First-principles data

| Formula | Symmetry | Theory | net magnetic moment μ [Bohr magnetons per atom] |
|---|---|---|---|
| As1 Ba4 Pt1 | I4/mcm, tetragonal | r²SCAN | 0.07 |
| Sc6MnNi5 | Pmma | r²SCAN | 0.00 |
| Np1 Rb1 S3 Zn1 | Cmcm, orthorhombic | r2SCAN+rVV10 | 0.00 |
| F6 Fe1 Yb1 | R-3, rhombohedral | r2SCAN+U | 0.50 |
| RbLiNpCl6 | P-31c | r2SCAN+rVV10 | 0.33 |
| In2 Pd8 V1 | C2/m, monoclinic | r²SCAN | 0.00 |
| BaSr2CuF8 | P-1 | r2SCAN+U | 0.08 |
| O7 Sr1 V3 | Pmmn, orthorhombic | r2SCAN+U | 0.00 |
| Al2 Cr1 Hf6 | P-62m, hexagonal | r²SCAN | 0.00 |
| Cs3 Fe1 O4 | Imm2, orthorhombic | r2SCAN+U | 0.00 |
| Cr1 Hf1 Li2 S4 | P2/m, monoclinic | r²SCAN | 0.00 |
| Ni6 O7 | P-1, triclinic | r2SCAN+U | 0.00 |
| Fe4 P4 Ti3 | Immm, orthorhombic | r²SCAN | 0.00 |
| Cl6 Cs1 Li1 Sb1 | P312, trigonal | r2SCAN+rVV10 | 0.00 |
| quadruple perovskite GdCu3Mn4O12 | - | r2SCAN+U | 0.15 |
| Mg2CoIrGe2 | Ibam | r²SCAN | 0.00 |